{"compound": "the aqueous conversion of [Bi(NH3)(OH)(H2O)5]²⁺ (distorted pentagonal bipyramidal, singlet) to [Bi(NH3)(OH)(H2O)4]²⁺ (pentagonal pyramidal, singlet)", "system": "balanced by liquid water", "method": "r²SCAN-D4/SMD//B3LYP-D4 with no outer waters", "remark": "not checked against measurements", "standard Gibbs energy change (ΔG°, 25 °C) [kJ/mol]": -5.5}
{"compound": "alpha-quartz silicon dioxide", "space_group": "P3_221, No. 154", "system": "(Ge(Si)–O(i)) defect complex, charge -1, spin 1/2, about C1 symmetry, nucleus: Si with 4 O at 1.60 to 1.62 Å, 4.25 Å from the atom with the most spin", "method": "DD-PBE0 on HSE06 geometries", "remark": "the isotropic part lacks core polarization", "²⁹Si a_iso [MHz]": 2.32, "anisotropic ²⁹Si hyperfine constant b (A∥ = a + 2b) [MHz]": -0.08}